Computed values

amorphous Si0.84Al0.16O0.81N0.74 by r2SCAN (remark: a learned potential made the glass) → static dielectric constant 6.68
amorphous Si0.66Al0.22B0.12O1.38N0.3 by r2SCAN (remark: a learned potential made the glass) → static dielectric constant 5.11
amorphous Hf0.58La0.42O1.56N0.15 by r2SCAN (remark: a learned potential made the glass) → static dielectric constant 22.1
amorphous Si43N27C21H9 (2.811 g/cc) by r2SCAN (remark: a learned potential made the glass) → static dielectric constant 9.77
amorphous Ge9As9Te82 (at.%) by r2SCAN (remark: a learned potential made the glass) → static dielectric constant 32.6
amorphous Zr0.84La0.16O1.35N0.38 by r2SCAN (remark: a learned potential made the glass) → static dielectric constant 25.9
amorphous Nb50Pb50 oxide by r2SCAN (remark: a learned potential made the glass) → static dielectric constant 26.9
amorphous Ge20P14Te59S7 by r2SCAN (remark: a learned potential made the glass) → static dielectric constant 23.9
amorphous (SnO2)0.766(In2O3)0.143(SiO2)0.091 by r2SCAN (remark: a learned potential made the glass) → static dielectric constant 13.3
amorphous Si13As31Se56 (at.%) by r2SCAN (remark: a learned potential made the glass) → static dielectric constant 8.26
amorphous N55Si40C5 (2.630 g/cc) by r2SCAN (remark: a learned potential made the glass) → static dielectric constant 8.13
amorphous Ge42Se28S30 (at.%) by r2SCAN (remark: a learned potential made the glass) → static dielectric constant 13.7